Pb₆S₃Se₂Te (space group P4/mmm), pressure: 2 GPa; PBEsol; lattice parameter along the a axis: 4.247 angstrom; lattice constant c: 17.98 angstrom; density ρ: 8.318 g cm⁻³; ⟨dNN⟩: 2.969 angstrom; minimum first-shell coordination distance d_min of Se: 2.942 angstrom; distance from Se to its farthest first-shell neighbor: 3.003 angstrom
Li₂SbAsO₆ (space group R3̄), ordering with R3̄ symmetry, 100% of pairs unlike; PBEsol; E − E(R3 ordering): 0.919 meV/atom
hcp Ta; MACE-MPA-0 (machine-learned potential); energy relative to the P42/mnm phase: 239.3 meV/atom
LiBiTi₂O₆ (space group P4/mmm); PBE (remark: doubtful); effective mass of electrons: 0.70 m_e
MnCoP (space group Pnma), -2.25% biaxial (001) strain at constant perpendicular cell length; PBE; density of states within about 0.4 eV of the Fermi energy: 0.511 states/eV per atom; spin polarisation near the Fermi level: -15.33 %; maximum atom-resolved spin moment: 2.589 μB; mean in-plane stress σ∥ (positive = tensile): -11.10 GPa
hcp Y (space group P6₃/mmc); r2SCAN; density of states within about 0.2 eV of the Fermi energy: 1.874 states/eV per atom; average electron speed at the Fermi level: 2.782 10⁵ m/s
AgCoO₂ (space group P4/mmm); PBE (remark: not the ground state); density ρ: 7.194 g cm⁻³; ⟨dNN⟩: 2.177 angstrom; lattice parameter along the a axis: 3.079 angstrom; lattice constant c: 4.840 angstrom; min. NN distance for Ag: 2.177 angstrom
TaNbO₅ (space group Pmm2); PBE; cell volume per atom: 14.2 Å³/atom